Simulation summary

formula & system & theory & length of the Ga-C bond before it breaks [Å] \\
\hline
GaN(0001) with co-adsorbed H on surrounding sites & reaction CH3* → CH3(g) (desorption of a radical) at a surface Ga atom, 75% H coverage of the top-layer atoms, H bonded to a neighbouring Ga, lateral cell area 1.05 nm² & r2SCAN+rVV10 & 1.96 \\
β2 phase of the otherwise clean GaAs(001)-(2×4) surface & reaction CH3* → CH3(g) (desorption of a radical) at a surface Ga atom at the trench's edge, one As neighbor left uncapped, A$_{cell}$ = 2.55 nm² & r2SCAN+rVV10 & 1.96 \\